Simulation summary

## alpha-cristobalite SiO2 (101) surface carrying 4.9 × 10¹⁴ single silanols/cm², band of the O-H stretch of weakly hydrogen-bonded OH bonded to Si (the higher in wavenumber of 2 such; one mode per cell) at the reacting site after the step O-Hf(C5H5)(OH)2* + H2O → O-Hf(OH)3* + CpH (earlier: HfCp(NMe2)3 binds at O-H and loses NMe2 as HNMe2, then H2O replaces the grafted group's NMe2 with OH, releasing HNMe2 (twice)), in-plane cell area of 1.6 nm²
r2SCAN+rVV10 results
remark: such values missed their lab check in r2SCAN+rVV10; the product may have lower forms
ν̃_harm: 3756 cm-1
harmonic wavenumber ν̃ of the deuterated analogue (D instead of H): 2736 cm-1